Calculated properties

| Formula | Space group | System | Functional | Remark | Result |
|---|---|---|---|---|---|
| tetragonal ordered PbZr0.5Ti0.5O3 | No. 99 | - | r2SCAN+rVV10 | - | cell volume per atom 13.6 Å^3/atom |
| pyrochlore bismuth platinate | - | - | hybrid DFT (HSE06) | - | calculated energy gap 2.10 eV |
| rhombohedral Y2GeCl2 | No. 166 | - | r2SCAN+rVV10 | - | calculated energy gap 0.27 eV |
| monoclinic Sr8Fe2Sb2S7 | No. 12 | - | r2SCAN+rVV10 | - | largest local moment 3.11 μ_B; spontaneous magnetization 0.00 T; absolute spin polarisation at the Fermi level 0.0 %; energy advantage of parallel spin alignment over the best alternative arrangement -124.6 meV per magnetic atom |
| orthorhombic BaSc2OF6 | No. 63 | - | hybrid DFT (HSE06) | - | calculated minimum direct energy gap 6.86 eV |
| trigonal YTi6Cl16 | No. 164 | - | HISS | - | calculated electronic band gap at the HISS level 0.00 eV |
| tetragonal RbCrI2F2 | No. 123 | - | DFT (r2SCAN) | - | r2SCAN saturation magnetization μ_0M_s 0.00 T |
| Ca2YF7 | I4/mmm | - | r2SCAN+rVV10 | - | magnetic moment per atom 0.00 μB/atom |
| orthorhombic DyAsTe | No. 62 | - | hybrid DFT (HSE06) | 4f levels left out | calculated energy gap 0.51 eV |
| orthorhombic RbLi2F3 | No. 36 | - | DD-r2SCANH with spin-orbit coupling | - | DD-r²SCANH Eg(min. direct) − Eg(fundamental) 0.00 eV |
| antifluorite rubidium telluride | - | start: HSE06 | G0W0@HSE06 | - | lowest direct HSE06+G0W0 bandgap 4.04 eV; excess of the smallest direct quasiparticle bandgap over the fundamental one in one-shot GW from HSE06 0.17 eV |
| LaMnSiSb | I4/mmm | - | DFT (r2SCAN) | - | crystallographic density Dx 5.95 g/cm3; decomposition energy ΔEd (compound minus competing phases) 248 meV/atom; cohesive energy per atom 4.28 eV atom⁻¹; density of states at the Fermi level 0.41 per eV per atom |
| rhombohedral PbMnF6 | No. 148 | - | hybrid DFT (HSE06) | - | cell volume per atom 17.1 Å^3/atom |
| rhombohedral GdPt8 | No. 166 | - | DFT-PBE | - | largest local moment 6.91 μ_B; spontaneous magnetization 0.49 T; absolute spin polarisation at the Fermi level 1 %; energy advantage of parallel spin alignment over the best alternative arrangement 1 meV per magnetic atom |
| cubic ScIn4F7 | No. 216 | - | r2SCAN+U | - | cell volume per atom 23.4 Å^3/atom |
| hexagonal SrHgO2 | No. 194 | - | DFT (r2SCAN) | - | calculated energy gap 2.85 eV |